Simulation summary

Mo (Im-3m), suspended (110)-oriented film, 2.23 nm in thickness,, 10 monolayers
functional: RPBE on rescaled r2SCAN geometries
remark: not checked against measurements
excess energy over the bulk crystal (0 K): 0.236 eV/atom
excess energy per nominal surface area (0 K): 2.66 J/m²

AlNi (Pm-3m), suspended (100)-oriented film, 1.86 nm in thickness,, 13-atomic-layer slab with two Al-terminated surfaces
functional: RPBE on rescaled r2SCAN geometries
remark: not checked against measurements
excess energy over the bulk crystal (0 K, surplus atoms referred to Al metal): 0.105 eV/atom
excess energy per nominal surface area (0 K, surplus atoms referred to Al metal): 1.29 J/m²

AlIr (Pm-3m), suspended (100)-oriented film, 0.75 nm in thickness,, 5-atomic-layer slab with two Al-terminated surfaces
functional: PBEsol on rescaled r2SCAN geometries
remark: not checked against measurements
excess energy over the bulk crystal (0 K, surplus atoms referred to Al metal): 0.386 eV/atom
excess energy per nominal surface area (0 K, surplus atoms referred to Al metal): 1.73 J/m²

WC (P-6m2), suspended (10-10)-oriented film, 1.77 nm in thickness,, 14-atomic-layer slab, asymmetrically terminated, topmost layer C
functional: DFT (r2SCAN)
remark: not checked against measurements; magnetic here, unlike the bulk, perhaps spuriously
excess energy over the bulk crystal (0 K): 0.289 eV/atom
excess energy per nominal surface area (0 K): 3.91 J/m²

ZrN (Fm-3m), free-standing [110] nanowire (d = 0.61 nm), 8 atoms per unit cell, composition Zr4N4
functional: RPBE on rescaled r2SCAN geometries
remark: not checked against measurements
excess energy over the bulk crystal (0 K): 0.999 eV/atom
excess energy per nominal surface area (0 K): 2.02 J/m²

Ru (P63/mmc), suspended (11-20)-oriented film, 0.41 nm in thickness,, 3 monolayers
functional: RPBE on rescaled r2SCAN geometries
remark: not checked against measurements
excess energy over the bulk crystal (0 K): 1.218 eV/atom
excess energy per nominal surface area (0 K): 2.87 J/m²

NiSi (Pnma), suspended (010)-oriented film, 0.67 nm in thickness,, 4 monolayers
functional: DFT (r2SCAN)
remark: not checked against measurements
excess energy over the bulk crystal (0 K): 0.450 eV/atom
excess energy per nominal surface area (0 K): 2.02 J/m²

Ir (Fm-3m), free-standing [111] nanowire (d = 0.92 nm), 31 atoms in one repeat length
functional: PBEsol on rescaled r2SCAN geometries
remark: not checked against measurements
excess energy over the bulk crystal (0 K): 1.403 eV/atom
excess energy per nominal surface area (0 K): 3.65 J/m²